Calculated properties

Compound  Symmetry  Theory  Result
H3PO  R3m  r²SCAN+D4  average volume per atom 10 Å³ per atom
AuTlS2  P4bm, no. 100  r²SCAN+rVV10  formation enthalpy -0.2 eV/atom
AgMnF4  P21/c  GGA-PBE  density 4.50 g cm⁻³; E_compound − E_competing phases -1 meV/atom; energy of cohesion 3.82 eV/atom
Fe2MnAs3  P6_3/mcm, no. 193  r²SCAN  formation enthalpy -0.2 eV/atom
NaCu5S3  P6322  r²SCAN+rVV10  formation enthalpy -0.4 eV/atom
Li5Fe3F12  P1  r²SCAN+U  density 3.46 g cm⁻³; E_compound − E_competing phases 28 meV/atom
Zr3O  Cmmm, no. 65  r²SCAN  formation enthalpy -1.5 eV/atom
Na2H2F3(HF2)  Amm2  HSE  average volume per atom 12 Å³ per atom